Q: What does LDA give for rhombohedral InYO₂ (indium yttrium oxide) [R3̄m]?
A: The E_form is -1.87 eV atom⁻¹.

Q: What does PET-OMat-S (machine-learned potential) give for tetragonal Ti-Ir-Au compound Ti₄IrAu [P4/mmm]?
A: The E_form is -0.53 eV atom⁻¹.

Task: estimate the r²SCAN result for Sr2ZnGa3 [Cm].
Answer: E_form -0.50 eV atom⁻¹

Q: What does PBEsol give for monoclinic ordered Ga₀.₇₅Al₀.₂₅As [Pm]?
A: The E_form is -0.33 eV atom⁻¹.

Q: What does PBEsol give for CuSnSb [Pmn21]?
A: The E_form is 0.02 eV atom⁻¹.

Q: What does r2SCAN+D3(BJ) give for cubic K-Na-Sr-Sn compound KNaSrSn [F4̄3m]?
A: The E_form is -0.41 eV atom⁻¹.

Task: estimate the LDA result for monoclinic ordered InSb₀.₂₅P₀.₇₅ [Cm] (remark: doubtful: it includes the strain energy of another functional's geometry).
Answer: E_form -0.14 eV atom⁻¹

Task: estimate the PBEsol result for hexagonal Hf₄ZnAlC₂ (hafnium zinc aluminum carbide) [P6̄m2].
Answer: E_form -0.65 eV atom⁻¹

Task: estimate the MS-PBEl result for orthorhombic Ti₃Sb (titanium antimonide) [Cmcm] (remark: doubtful: it includes the strain energy of another functional's geometry).
Answer: E_form -0.41 eV atom⁻¹

Task: estimate the HSE06 result for tetragonal ordered Zr₀.₅Hf₀.₅NiGe₂ [P4mm].
Answer: E_form -0.58 eV atom⁻¹

Q: What does BEEF-vdW give for monoclinic Lu₂BiSbO₈ [C2]?
A: The E_form is -2.20 eV atom⁻¹.

Q: What does r²SCAN give for ZrTi3C4 [Pm-3m]?
A: The E_form is -0.97 eV atom⁻¹.

Task: estimate the PBEsol result for cubic CsGaH₄ (cesium gallium hydride) [F4̄3m].
Answer: E_form -0.23 eV atom⁻¹

Q: What does LDA give for orthorhombic Zr-Ru-Ga compound ZrRuGa [Imma] (remark: doubtful: it includes the strain energy of another functional's geometry)?
A: The E_form is -0.53 eV atom⁻¹.

Q: What does RPA@r2SCAN give for WMoPtAl [F-43m]?
A: The E_form is -0.14 eV atom⁻¹.

Q: What does HSE06 give for hexagonal La-Pd-Ga compound LaPd₂Ga [P6₃/mmc]?
A: The E_form is -1.01 eV atom⁻¹.

Q: What does LAK give for TlGa3Te4S4 [P1] (remark: doubtful: it includes the strain energy of another functional's geometry)?
A: The E_form is -0.11 eV atom⁻¹.

Task: estimate the PBEsol result for Au2Al2STeSe2 [C2].
Answer: E_form -0.43 eV atom⁻¹

Q: What does PBEsol give for tetragonal Ta-V compound Ta₂V₅ [I4/mmm]?
A: The E_form is 0.04 eV atom⁻¹.

In experiments on PbFCl (P4/nmm), the formation enthalpy is -534.7 kJ/mol (298 K).
Task: estimate the PBEsol result for matlockite PbFCl.
Answer: E_form -1.82 eV atom⁻¹

Task: estimate the SCAN result for tetragonal Ta-W-Ru compound Ta₄WRu₃ [I4/mmm].
Answer: E_form -0.37 eV atom⁻¹

Task: estimate the r²SCAN result for tetragonal Lu-Y-In-Ga compound LuYInGa [P4mm].
Answer: E_form -0.59 eV atom⁻¹

Task: estimate the optB88-vdW result for Sn4SiGe5 [Imm2].
Answer: E_form 0.08 eV atom⁻¹

Task: estimate the r²SCAN result for trigonal Hf₃Ta₂NbC₆ (hafnium tantalum niobium carbide) [P3̄m1].
Answer: E_form -0.97 eV atom⁻¹